{"compound": "amorphous SiO2 with OH (rearranged, 1.4 HF adsorbed per nm²)", "system": "1.45 nm² cell", "method": "r²SCAN+rVV10", "remark": "a rebuilt layer, which a real surface needn't reach; from a provisional projection; one patch of a glass that a learned potential made", "mean ICOHP in the starting surface of the silicon–oxygen back bonds that remain intact, surface Si subsequently bonded to 1 added F [eV]": -8.90, "post-modification mean ICOHP of surviving back bonds to O at surface Si bonded to 1 added F [eV]": -9.11}
{"compound": "rearranged OH-bearing amorphous InGaZnO4 slab with 6.9 F atoms per nm² in place of OH", "system": "1.16 nm² cell", "method": "r²SCAN+rVV10", "remark": "from a provisional projection; one patch of a glass that a learned potential made", "mean ICOHP in the starting surface of the gallium–oxygen back bonds that remain intact, surface Ga subsequently bonded to 1 added F [eV]": -6.03, "post-modification mean ICOHP of surviving back bonds to O at surface Ga bonded to 1 added F [eV]": -6.10}